First-principles data

AgCo2S4 in Fd-3m, cubic by DFT (r2SCAN) → enthalpy of formation -0.40 eV atom⁻¹
BaGeO3 in P2_12_12_1, orthorhombic by hybrid DFT (HSE06) → theoretical electronic band gap 5.49 eV
Rb3Sr2NpSe6 in C2/m, monoclinic by r²SCAN+rVV10 → enthalpy of formation -1.76 eV atom⁻¹
ZrFe2P2 in I4/mmm, tetragonal by DFT (r2SCAN) → bulk modulus K 203 GPa
C6H12O2 in P-1 by r²SCAN+rVV10 → enthalpy of formation -0.35 eV atom⁻¹
CdSe2O5 in C2/c, monoclinic by DFT (r2SCAN) → elastic tensor component C44 7.4 GPa, elastic tensor component C55 8.9 GPa, elastic tensor component C66 30.5 GPa, elastic tensor component C15 1.1 GPa, elastic tensor component C25 0.8 GPa, elastic tensor component C35 -0.2 GPa
SrCa2MgRh in P4/mmm, tetragonal by DFT (r2SCAN) → g(EF) 0.63 per eV per atom
YBiTe3 in R3m, rhombohedral by r²SCAN+rVV10 → valence-band separation Ev1 − Ev2 0.20 eV
BaPdCuSn2 in I-4m2, tetragonal, 119Sn Mössbauer spectroscopy by DFT (r2SCAN) → Sn Mössbauer isomer shift with respect to CaSnO3 or SnO2 1.96 mm/s, quadrupole splitting (QS) at the Sn site -1.04 mm/s, zz component of the Sn electric-field-gradient tensor in its principal axis system 12.5 ×10²¹ V/m², EFG asymmetry (Sn) 0.03
Pb3Bi2Te2Se4 in R-3m, rhombohedral by r²SCAN+rVV10 shifted to the HSE06 gap → RI at 589 nm (polarization ⊥ c) 6.51, real part of the refractive index for E ∥ c at 589 nm 5.65
Mn2TeSe2 in Immm, orthorhombic by DFT (r2SCAN) → Im ε_inter at ħω = 0.5 eV 35, Im ε_inter at ħω = 0.75 eV 26, Im ε_inter at ħω = 1 eV 21, Im ε_inter at ħω = 1.25 eV 18, Im ε_inter at ħω = 1.5 eV 11, Im ε_inter at ħω = 2 eV 12
Hf4Pd15In in P4/mmm, tetragonal by DFT (r2SCAN) → Hf 5d projected DOS at the Fermi level (states/eV per Hf atom) 0.12, Pd 4d projected DOS at the Fermi level (states/eV per Pd atom) 0.027, In 5s projected DOS at the Fermi level (states/eV per In atom) 0.042, In 5p projected DOS at the Fermi level (states/eV per In atom) 0.18
ScTaAl2 in Pmmm by DFT (r2SCAN) → spectral reflectance R(λ) at 450 nm 50 %, spectral reflectance R(λ) at 550 nm 50 %, spectral reflectance R(λ) at 633 nm 52 %, spectral reflectance R(λ) at 650 nm 53 %
BaCaGa in P4/nmm, tetragonal by DFT (r2SCAN) → L* (CIELAB colour) 74, a* (CIELAB colour) 4, CIELAB b* -1, CIELAB chroma C* 4
Ba3As2O6 in P-1, triclinic by r²SCAN shifted to the HSE06 gap → refractive index in the long-wavelength limit 1.88, optical permittivity ε_opt 3.54, RI at 589 nm 1.92, long-wavelength birefringence 0.036, birefringence (λ = 589 nm) 0.041, Abbe number 32
AlI2Cl in Cm, monoclinic by r²SCAN+rVV10 → mean atomic volume 36.7 Å^3/atom
ScTiGa in P4/nmm by DFT (r2SCAN) → L* (CIELAB colour) 76, a* (CIELAB colour) 5, CIELAB b* 1, CIELAB chroma C* 5
Ba2MgPd2Al in Ibam by r²SCAN+rVV10 → Im ε_inter at ħω = 3 eV 6.1, Im ε_inter at ħω = 5 eV 3.0
glaserite-type K3YV2O8 by r²SCAN + spin-orbit coupling → spin-orbit-induced spin splitting in the valence band 0.00 meV, spin-splitting coefficient αVB 0.00 eV Å, conduction band spin-splitting energy 0.00 meV, coefficient α of the linear-in-k spin splitting in the conduction band 0.00 eV Å
Ag3SeO3F3 in R3 by DFT (r2SCAN) → mean atomic volume 13.2 Å^3/atom
Y2ZnGa in P4/mmm, tetragonal by DFT (r2SCAN) (remark: metallic, and in good metals electrons carry most of the heat) → electronic thermal conductivity κe at 300 K estimated using the Wiedemann-Franz law 23 W/mK, K/G 1.59, speed of sound (longitudinal) 4.69 km/s, sound velocity vT (shear mode) 2.75 km/s, average elastic wave velocity vm 3.04 km/s, Debye temperature TD 320 K, lower limit of lattice thermal conductivity 0.71 W/mK
ThOTe in P4/nmm, tetragonal by DFT (r2SCAN) → magnitude of the O quadrupole coupling constant 0.101 MHz, highest O NQR frequency 0.030 MHz, zz component of the Te electric-field-gradient tensor in its principal axis system -4.34 ×10²¹ V/m², EFG asymmetry (Te) 0.00
Pb2TiF8 in C2/m, monoclinic by DFT (r2SCAN) → number of electrons in occupied 2p states per F atom 5.6, VBM-referenced center of mass of the occupied F 2p partial DOS -2.85 eV
Rb2Pa2S5 in Cmce, orthorhombic by r²SCAN+rVV10 → electron mass parallel to the c-axis 5.2 m_e, electron effective mass along b 5.8 m_e, conduction-band effective mass along a 33 m_e